DFT results

When the recoil ejection of CuCl from the surface of initially bare Cu(111), then modified (added Cl: 6.1 per nm²) (kick along the outward normal to the group CuCl as a whole with ligands that it shared with its neighbours, which has 9 Cu-Cu and 2 Cl-Cu bonds to the surface and whose Cu lies 1.86 Å below the highest atom, 0.66 nm² cell at 0 K) is calculated with DFT (r2SCAN) (remark: this method missed its lab check on differences between elements' cohesive energies), the energy required to fully detach neutral CuCl without re-optimisation of either fragment is 4.74 eV.
When the C–Mg complex (C_Si–Mg_Si) in 4H-silicon carbide in P6₃mc, no. 186 (4H polytype, charge 0, spin 1, on the hexagonal site of Si and the quasi-cubic site of Si, about C1 symmetry, nucleus: C with 3 Si at 1.85 Å and 1 Mg at 2.17 Å, 3.15 Å from the atom with the most spin) is calculated with hybrid DFT (HSE06) (remark: the ground state is unsure), the isotropic ¹³C hyperfine coupling constant is 21.3 MHz, the axial component b of the carbon-13 hyperfine tensor (A∥ = a + 2b) is 22.2 MHz, the net spin within the atom's Voronoi cell is 0.468 electrons, the net s-electron spin within the atom's projector augmented-wave sphere is 0.014 electrons and the net p-electron spin within the atom's projector augmented-wave sphere is 0.252 electrons.